When NaSrYH6 (P3) is calculated with derived from the RPA on formation and cohesion (on r2SCAN's orbitals), the ΔE_f per H atom (RPA) is -0.891 eV. When Ti4H5 (P-42m) is calculated with derived from the RPA on formation and cohesion (on r2SCAN's orbitals), the ΔE_f per H atom (RPA) is -0.683 eV. We ran derived from the RPA on formation and cohesion (on r2SCAN's orbitals) on TiVH4 (R-3m) and found that its ΔE_f per H atom (RPA) is -0.44 eV.